When trigonal In36FeTe18Se17 [P3m1, no. 156] is calculated with r2SCAN+rVV10, the mass per unit volume is 5.69 g cm⁻³, the energy above the lowest-energy combination of other phases is 55 meV per atom, the cohesive energy per atom is 3.13 eV atom⁻¹ and the DOS at EF is 0.00 per eV per atom.

When monoclinic Sc6Te2Se [C2/m, no. 12] is calculated with r2SCAN+rVV10, the mass per unit volume is 4.94 g cm⁻³, the energy above the lowest-energy combination of other phases is 25 meV per atom, the cohesive energy per atom is 4.69 eV atom⁻¹ and the DOS at EF is 0.57 per eV per atom.

When trigonal IrInScO6 [P321, no. 150] is calculated with r²SCAN, the mass per unit volume is 6.91 g cm⁻³, the energy above the lowest-energy combination of other phases is 21 meV per atom and the cohesive energy per atom is 5.28 eV atom⁻¹.

We ran r²SCAN on LaMn2Si2 [I4/mmm] and found that its mass per unit volume is 5.47 g cm⁻³, its energy above the lowest-energy combination of other phases is -81 meV per atom, its cohesive energy per atom is 4.58 eV atom⁻¹ and its DOS at EF is 0.58 per eV per atom.

When PbTe3 [P4/mmm] is calculated with r²SCAN, the mass per unit volume is 7.27 g cm⁻³, the energy above the lowest-energy combination of other phases is 65 meV per atom, the cohesive energy per atom is 2.59 eV atom⁻¹ and the DOS at EF is 0.38 per eV per atom.

When B2 CdSc [Pm-3m, no. 221] is calculated with r²SCAN, the mass per unit volume is 5.99 g cm⁻³, the energy above the lowest-energy combination of other phases is -66 meV per atom, the cohesive energy per atom is 2.87 eV atom⁻¹ and the DOS at EF is 0.80 per eV per atom.

When orthorhombic PtLaSr2 [Pnma, no. 62] is calculated with r²SCAN, the mass per unit volume is 5.74 g cm⁻³, the energy above the lowest-energy combination of other phases is 87 meV per atom, the cohesive energy per atom is 3.86 eV atom⁻¹ and the DOS at EF is 0.82 per eV per atom.

When monoclinic Hg3Cu2S4 [C2/c, no. 15] is calculated with r2SCAN+rVV10, the mass per unit volume is 7.55 g cm⁻³, the energy above the lowest-energy combination of other phases is 49 meV per atom and the cohesive energy per atom is 2.73 eV atom⁻¹.

We ran r2SCAN+rVV10 on trigonal SnSb4Se4 [P-3m1, no. 164] and found that its mass per unit volume is 6.03 g cm⁻³, its energy above the lowest-energy combination of other phases is 28 meV per atom, its cohesive energy per atom is 3.07 eV atom⁻¹ and its DOS at EF is 0.01 per eV per atom.

When orthorhombic AgK2As [Cmcm, no. 63] is calculated with r²SCAN, the mass per unit volume is 3.65 g cm⁻³, the energy above the lowest-energy combination of other phases is -38 meV per atom and the cohesive energy per atom is 2.36 eV atom⁻¹.

When Ba3SnO5 [I4/mcm] is calculated with r²SCAN, the mass per unit volume is 6.10 g cm⁻³, the energy above the lowest-energy combination of other phases is 110 meV per atom and the cohesive energy per atom is 5.13 eV atom⁻¹.

When orthorhombic Cd3NaO4 [Cmmm, no. 65] is calculated with r²SCAN, the mass per unit volume is 6.92 g cm⁻³, the energy above the lowest-energy combination of other phases is 47 meV per atom, the cohesive energy per atom is 3.15 eV atom⁻¹ and the DOS at EF is 0.51 per eV per atom.

When triclinic Ir7MnSr24O48 [P-1, no. 2] is calculated with r²SCAN, the mass per unit volume is 6.32 g cm⁻³, the energy above the lowest-energy combination of other phases is 15 meV per atom and the cohesive energy per atom is 5.23 eV atom⁻¹.

When orthorhombic La4Ge7 [C2221, no. 20] is calculated with r²SCAN, the mass per unit volume is 6.51 g cm⁻³, the energy above the lowest-energy combination of other phases is 3 meV per atom, the cohesive energy per atom is 4.73 eV atom⁻¹ and the DOS at EF is 0.39 per eV per atom.

When monoclinic TiZrTe4 [P2/m, no. 10] is calculated with r2SCAN+rVV10, the mass per unit volume is 6.18 g cm⁻³, the energy above the lowest-energy combination of other phases is 15 meV per atom, the cohesive energy per atom is 4.41 eV atom⁻¹ and the DOS at EF is 0.33 per eV per atom.

When monoclinic Be8Zn8CuGe16N32 [P2, no. 3] (no spin) is calculated with r²SCAN, the mass per unit volume is 5.59 g cm⁻³, the cohesive energy per atom is 4.43 eV atom⁻¹ and the DOS at EF is 0.047 per eV per atom.

We ran r²SCAN on monoclinic Nb8LuGd7O32 [C2, no. 5] and found that its mass per unit volume is 6.95 g cm⁻³, its energy above the lowest-energy combination of other phases is 1 meV per atom and its cohesive energy per atom is 7.06 eV atom⁻¹.

We ran r²SCAN on cubic Y4Sb3 [I-43d, no. 220] (no spin) and found that its mass per unit volume is 6.15 g cm⁻³, its cohesive energy per atom is 4.62 eV atom⁻¹ and its DOS at EF is 1.022 per eV per atom.

We ran r2SCAN+rVV10 on rhombohedral SnInBr3 [R3c, no. 161] and found that its mass per unit volume is 4.65 g cm⁻³, its energy above the lowest-energy combination of other phases is 49 meV per atom and its cohesive energy per atom is 2.87 eV atom⁻¹.

When tetragonal ThInO [P4/nmm, no. 129] is calculated with r²SCAN, the mass per unit volume is 9.14 g cm⁻³, the energy above the lowest-energy combination of other phases is 164 meV per atom, the cohesive energy per atom is 5.90 eV atom⁻¹ and the DOS at EF is 0.37 per eV per atom.

We ran r²SCAN on hexagonal AuBaSb [P63/mmc, no. 194] and found that its mass per unit volume is 8.07 g cm⁻³, its energy above the lowest-energy combination of other phases is -127 meV per atom, its cohesive energy per atom is 3.73 eV atom⁻¹ and its DOS at EF is 0.03 per eV per atom.

When GaCrTeO6 [P42nm] is calculated with r2SCAN+rVV10, the mass per unit volume is 6.17 g cm⁻³, the energy above the lowest-energy combination of other phases is 1 meV per atom and the cohesive energy per atom is 4.76 eV atom⁻¹.

We ran r2SCAN+rVV10 on rhombohedral GaBiTe2 [R-3m, no. 166] and found that its mass per unit volume is 7.32 g cm⁻³, its energy above the lowest-energy combination of other phases is 111 meV per atom and its cohesive energy per atom is 2.86 eV atom⁻¹.

When tetragonal HgLi2SiO4 [I-42m, no. 121] is calculated with r2SCAN+rVV10, the mass per unit volume is 5.84 g cm⁻³, the energy above the lowest-energy combination of other phases is 20 meV per atom and the cohesive energy per atom is 4.69 eV atom⁻¹.

We ran r²SCAN on PrScS3 [Pnma] and found that its mass per unit volume is 4.15 g cm⁻³ and its energy above the lowest-energy combination of other phases is -16 meV per atom.

We ran r²SCAN on rhombohedral Lu4Ba3O9 [R32, no. 155] and found that its mass per unit volume is 8.06 g cm⁻³, its energy above the lowest-energy combination of other phases is 8 meV per atom and its cohesive energy per atom is 6.54 eV atom⁻¹.

When K24Ag7BiF48 [P-1] is calculated with r²SCAN, the mass per unit volume is 3.49 g cm⁻³, the energy above the lowest-energy combination of other phases is 2 meV per atom and the cohesive energy per atom is 3.47 eV atom⁻¹.

We ran r2SCAN+rVV10 on In4SnS8 [R3m] and found that its mass per unit volume is 4.55 g cm⁻³, its energy above the lowest-energy combination of other phases is 17 meV per atom and its cohesive energy per atom is 3.65 eV atom⁻¹.

We ran r2SCAN+rVV10 on CaPbTe2 [I41/amd] and found that its mass per unit volume is 6.25 g cm⁻³, its energy above the lowest-energy combination of other phases is 13 meV per atom and its cohesive energy per atom is 3.76 eV atom⁻¹.

We ran GGA-PBEsol on orthorhombic Nb2Ta3Ti [Cmmm, no. 65] and found that its mass per unit volume is 12.36 g cm⁻³, its energy above the lowest-energy combination of other phases is 35 meV per atom and its DOS at EF is 1.64 per eV per atom.

We ran HSEsol on cubic GaSc7Ag8Cs16Br48 [Fm-3m, no. 225] and found that its mass per unit volume is 4.66 g cm⁻³ and its energy above the lowest-energy combination of other phases is 11 meV per atom.

We ran r²SCAN on monoclinic CdRbGe [P21/c, no. 14] and found that its mass per unit volume is 4.94 g cm⁻³, its energy above the lowest-energy combination of other phases is 127 meV per atom, its cohesive energy per atom is 1.98 eV atom⁻¹ and its DOS at EF is 0.06 per eV per atom.